Formula, Symmetry, Case, Method, Remark, Result
"substitutional Y on the Zr site in the TiN(001)/m-ZrO₂(010)/TiN(001) MIM stack, O-rich by 5.5 per nm²", -, "at interface 1, 2.9 Å from the electrode's outer plane, bonded to 7 O, 9.2×10¹³ per cm²", DFT (PBEsol), one site in one model; only its sign was checked against measurements, electron injection barrier shift (positive = EWF increase) 0.11 eV
a-InGaZnO₄ obtained at a quenching rate of 270 K ps⁻¹, -, "O vacancy (charge +1; the missing O was bonded to 1 In and 2 Zn; nearest metals Zn at 1.9 Å, Zn at 2.0 Å, In at 2.7 Å, Ga at 3.6 Å and Zn at 3.6 Å)", HSE06 on r2SCAN geometries, not checked against measurements; a learned potential made the glass; this form is never the stable one in HSE06, "standard deviation σ of the entire In, Ga and H hyperfine pattern in ESR 9.4 mT; overall ESR hyperfine broadening from In, Ga and H nuclei (standard deviation σ, single dominant nucleus excluded) 7.2 mT; effective fraction of the ~170-atom cell over which the spin is delocalised (participation ratio) 0.044"
the aqueous reaction SiF3(N(SiH3)2) + H3PO4 → SiF3(OP(O)(OH)2) + SiH3(NHSiH3), -, "undissociated molecules at 1 mol/L in pure water, no explicit solvent", PBE0-D3(BJ)/SMD//B3LYP-D4, checked against only a few measurements, reaction free energy at 25 °C -12.5 kJ mol⁻¹
hexagonal tungsten monocarbide (WC), #187, Moᵢ diffusion, r2SCAN meta-GGA, -, Bader charge of Mo in the lowest-energy configuration 0.24 e; Mo magnetic moment in the lowest-energy configuration 0.0 Bohr magnetons; ΔV_rel (ground state) 19.2 Å^3; shortest Mo–C interatomic distance in the most stable configuration 2.16 Å; shortest Mo–W interatomic distance in the most stable configuration 2.32 Å
sublimation 1/2 Al2(C4H11N2)2(Me)4(s) → AlC6H17N2(g) (C4H11N2 has SMILES CC(C)(C)N[NH-]), -, "molecular crystal, space group Pca21, 4 formula units per primitive cell, hypothetical packing copied from the Ga analogue, an ordered model of a disordered crystal", r2SCAN+rVV10//rev-vdW-DF2, the same calculation in rev-vdW-DF2 missed its lab check on differences between like compounds, electronic energy change on sublimation (no vibrational terms) 162.8 kJ mol⁻¹; Δ_subH at 298 K (approximated by static Δ_subE − 2RT) 157.8 kJ mol⁻¹
low-density amorphous SiO₂, -, "one N2 molecule, static, min.-energy site, 1 cell, d(center–nearest atom) = 3.26 Å in pristine glass, min. contact d(N···O) = 3.26 Å", r2SCAN+rVV10, the glass is a bond-switching model, highest harmonic frequency of the guest (host atoms fixed) 2500 1/cm; 2nd highest harmonic normal-mode frequency of the gas species with the glass network fixed 90 1/cm; rigid-host harmonic frequency ω of guest mode 3 (in descending order of frequency) 70 1/cm; 4th highest harmonic frequency of the guest (host atoms fixed) 60 1/cm; 5th highest harmonic frequency of the guest (host atoms fixed) 50 1/cm; 6th highest harmonic frequency of the guest (host atoms fixed) 40 1/cm
Gd-substituted m-phase Hf₀.₅Zr₀.₅O₂ (P21/c) with a Gd cation fraction of 12.5% and a compensating O-vacancy fraction of 3.12%, -, "film constrained in plane to the (001) net of the polar phase, biaxially strained by 0%, own lowest-energy orientation, alloy modeled by one Hf₁₄Zr₁₄Gd₄O₆₂ SQS", r2SCAN+rVV10, -, effective number of nearest neighbors of O 3.3; mean bond distance of O to its bonded neighbours 2.140 Å
La-substituted wurtzite AlN (16.7% cation-site substitution), -, "fully relaxed Al₄₀La₈N₄₈ supercell, one special quasi-random structure", r2SCAN+rVV10, not checked against measurements, lattice parameter a 3.245 Å; c 5.192 Å
cubic titanium(III) nitride (TiN), #225, "bound S–vacancy pair, with the vacancy on the Ti site,, S neighboring 2 N, incl. Ti vacancy formation, μ_S from H₂S with H₂ as product, μ_Ti from pure Ti", RPBE on rescaled r2SCAN geometries, not checked against measurements, energy of solution ΔE_sol (ZPE not included) 8.15 eV; ΔE_sol (with r2SCAN ZPE correction) 8.09 eV
organosilicate glass (SiCOH) with one methyl group to three Si (modelled as Si30C10O55H30), -, "reaction Si-O + H2 → Si-H + H-O of one molecule with one Si-O bond, at one 1.6 Å bond picked as typical, with the attacked Si bonded to 4 O, and the leaving O to 2 Si at an angle of 164° to the bond", rev-vdW-DF2 on r2SCAN+rVV10 geometries, "barely checked against measurements; the glass is a bond-switching model; probably about 0.2 eV too low, to judge by coupled cluster on molecules", ΔE‡ (relative to the separated gas molecule and glass) 2.58 eV; ΔE‡ relative to the molecule's lowest minimum beside the bond 2.63 eV
SiF₂CH₃* dissociation into CH₃* and SiF₂* on Mo(110), -, -, rev-vdW-DF2, -, "C-Si separation at the saddle point for the dissociating bond 2.33 Å; ν‡ (magnitude of the imaginary frequency, fixed slab) 173 1/cm; net Bader charge on the adsorbate in the activated complex -0.69 e; ZPVE correction to the forward barrier height -0.06 eV"
non-crystalline In-Ga oxide of metal composition In:Ga = 3:1, -, "O atom (bonded to 3 In and 1 Ga; 3.58 Å from the defect) at an O vacancy holding two H (charge +2; as one H on metal and a hydroxyl; the missing O was bonded to 1 In and 2 Ga; nearest metals Ga at 1.7 Å, Ga at 2.2 Å, In at 2.4 Å, In at 3.2 Å and Ga at 3.4 Å)", r2SCAN meta-GGA, "not checked against measurements; a learned potential made the glass; includes a lasting rearrangement of the glass; without the cell's charged background, about 0.2 eV higher per unit of positive charge; with the core hole its sign may differ", "O 1s binding energy shift in the initial-state approximation, relative to the O mean in the pristine film 0.41 eV; initial-state contribution to the O 1s binding energy shift, referenced to the same atom with no defect present 0.01 eV"
EI fragmentation SiO + e⁻ → O⁺ + Si + 2e⁻ in the gas phase, -, -, ωB97M-V//ωB97X-D3(BJ), "not checked against measurements; unsure, as CCSD(T) disagrees", thermochemical reaction threshold ΔE(0 K) 22.04 eV
Sc-doped antipolar orthorhombic Pbca Hf₀.₅Zr₀.₅O₂ with 12.5% Sc on the cation sites and 3.12% charge-compensating O vacancies on the O sites, -, "fully relaxed Hf₁₄Zr₁₄Sc₄O₆₂ supercell, one special quasi-random structure", HSE06 on r2SCAN+rVV10 geometries, not checked against measurements, theoretical VBM–CBM gap (counting any defect levels) 5.26 eV
the gas-phase oxidative addition Ru(C2H5)Cp(CO) + HCl → RuH(C2H5)CpCl(CO), -, -, PW6B95-D3(BJ)//ωB97X-D3(BJ), "the same calculation in ωB97M-V missed its lab check on transition metals' reaction enthalpies; a species has a lower, rearranged form", enthalpy change from reactants to products at 298 K -33.7 kJ mol⁻¹
Al(CH₃) overlayer on Ir(211), -, periodic surface cell of 1.09 square nanometres, optB88-vdW//rev-vdW-DF2, "not checked against measurements; a forced packing, past saturation", "average formation energy per adsorbate at a coverage of 11.9 nm⁻², relative to bulk Al and gas-phase CH₄ and H₂ -1.15 eV; average formation energy per adsorbate at a coverage of 12.8 nm⁻², relative to bulk Al and gas-phase CH₄ and H₂ -0.91 eV"
isolated neutral B–Sb atom pair, -, "collision treated classically, repulsive wall only, lowest state found, as a function of relative translational energy", scalar-relativistic LDA, not checked against measurements, cross section for momentum transfer at an energy of 100 eV 2.62 Å²; cross section for momentum transfer at an energy of 300 eV 1.47 Å²; cross section for momentum transfer at an energy of 1000 eV 0.691 Å²; cross section for momentum transfer at an energy of 3000 eV 0.293 Å²
gaseous BH, -, name: boron monohydride, ωB97M-V//ωB97X-D3(BJ), -, energy change on structural relaxation of the cation after vertical ionization -0.01 eV
O interstitial near the amorphous Al₂O₃/amorphous InGa₃Zn₂O₈ interface, -, "1.6 Å from interface 2 in a-InGa₃Zn₂O₈, bonded to 1 O for q = +2 and to 2 Ga + 1 Zn for q = -2", HISS, one site in one model; a metastable level in HSE06; includes a wider rearrangement of the stack; the same calculation in HSE06 missed its lab check, -1/-2 trap level above the valence band edge of amorphous InGa₃Zn₂O₈ 1.69 eV
BHI + H channel of gas-phase BH₂I dissociation, -, -, CCSD(T)//ωB97X-D3(BJ), not checked against measurements, D_0 4.39 eV
amorphous organosilicate dielectric (SiCOH) averaging 0.67 methyl groups per silicon atom (simulated as Si₂₇C₁₈O₄₅H₅₄), -, "one CO2 molecule, static, min.-energy site, 1 cell, d(center–nearest atom) = 2.52 Å in pristine glass, min. contact d(O···H) = 2.55 Å", r2SCAN+rVV10, the glass is a bond-switching model, q_Bader(molecule) -0.03 e; max. bond length (molecule) 1.169 Å; Δr_max of the host atoms 1.73 Å; energy cost of deforming the glass 0.07 eV
CH₃C(CH₂)NH₂(a) → CH₂C(CH₂)NH₂(a) + H(a) on the Si-terminated (111) face of NiSi₂, -, -, RPBE//rev-vdW-DF2, not checked against measurements, reaction energy at infinite separation of the adsorbed species -0.12 eV
"monoclinic (P21/c) ZrO2 with Gd on 6.25% of the cation sites, Ti on 3.12% of the cation sites and compensating vacancies on 1.56% of the O sites", -, "stress-free, one quasi-random Zr29Gd2TiO63 cell", r2SCAN meta-GGA, not checked against measurements, shortest pseudocubic lattice parameter 5.183 Å; intermediate pseudocubic lattice parameter 5.234 Å; longest pseudocubic lattice parameter 5.337 Å
hexagonal cobalt metal (Co), #194, FM spin configuration, RPBE, -, lattice parameter a 2.516 Å; lattice constant c 4.067 Å